compound & symmetry & case & theory & remark & result \\
\hline
Pt₃Ag₇(110) & #25 & 4.6 Å thin film & vdW-DF-cx & doubtful & density of states within about 0.2 eV of the Fermi energy 0.722 states/eV per atom \\
KLaTi₂O₆ & #123 & Cl_O defect (site 3 of 3), 1 out of 24 & WC & - & calculated largest gap near E_F 1.967 eV; calculated highest occupied to lowest unoccupied eigenvalue gap 0.000 eV \\
TiV(001) & #129 & 6.4 Å thin film & TM & doubtful: the cell isn't fully relaxed & surface energy γ 1.8 J m-2 \\
SrZn₂Ge₂ & #129 & - & r²SCAN+SOC & - & density of states within about 0.2 eV of the Fermi energy 0.218 states/eV per atom \\
Cd2Nb2O7 & C2/m & - & DD-r²SCANH & - & median optical transition energy E_med 10.12 eV \\
Cs₂IrFCl₅(100) & #107 & 14.2 Å thin film & DFT-r2SCAN & doubtful: the smearing may have much effect on the result & electron affinity 6.0 eV \\
Zr2Sn3S10 & P-3m1 & Bi substituting for Sn (site 2 of 2), 1 in 9 & DFT (LDA) & doubtful & total spin moment per cell 0.000 μ_B; highest spin magnetic moment among all atomic sites 0.000 μ_B \\
Ba2Mg6Ge3 & P31m & - & r²SCAN+SOC & - & density of states within about 0.4 eV of the Fermi energy 0.357 states/eV per atom \\
InAlSe₃ & - & neutral Vac_Se defect (next to 1 Al) in a sheet, calculated in a cell of 45 atoms & BLYP & doubtful & ionisation energy 5.9 eV \\
Fe₂Pt(001) & #141 & 5.6 Å thin film & DFT-PBEsol & - & density of states within about 0.2 eV of the Fermi energy 1.005 states/eV per atom; spin polarization P close to the Fermi level -54.84 %; highest spin magnetic moment among all atomic sites 3.017 μ_B \\
ScNbCo₂(110) & #123 & 8.6 Å thin film & MGGAC & doubtful & work function φ 4.1 eV \\
BaPd₂Au(112̄0) & #166 & 4.6 Å thin film & DFT-r2SCAN & - & surface energy γ 1.0 J m-2 \\